(101) surface of α-cristobalite SiO<sub>2</sub> with 4.9 Q³ silanols/nm², band of the bend of OH bonded to Si (mixed with the motion of the slab's own bonds; Si-O stretch of OH bonded to Si; the lower in wavenumber of 2 such; 2 modes per cell) at the reacting site after the step O-H* + HfCl4 → O-HfCl3* + HCl, cell area 1.6 nm² by rev-vdW-DF2 (remark: not checked against measurements; the product may have lower forms; less sure, as it couples to atoms that were held) => integrated IR absorption intensity per cell, polarised along the surface normal 100 km/mol